DFT results

* antiperovskite Mg3NAs: DFT-HSE06 computed minimum direct band gap 2.330 eV
* LuH2Cl (R-3m, #166): DD-r²SCANH computed minimum direct band gap 3.471 eV
* LuGaAl2O6 (R3m, #160): DFT-r2SCAN computed minimum direct band gap 3.511 eV
* BaLaAl2O6 (Fm-3m, #225): DFT-HSE06 incompressibility 176 GPa
* cubic Cs2NaAlF6 (Fm-3m), -2% biaxial strain in the (001) plane: DFT (LDA) computed band gap 7.32 eV
* LuBrI2 (P21/m, #11): r²SCAN+D3(BJ) (remark: without LO-TO splitting) highest optical phonon frequency at Γ 164 cm^-1
* ordered SrSi1.5Ge0.5O5 (P-1, #2): DFT-r2SCAN static dielectric constant κ 11.5
* ordered NaBr0.5I0.5 (R-3m, #166): DFT-HSE06 lowest zone-center optical phonon frequency (negative if imaginary) 57.01 cm^-1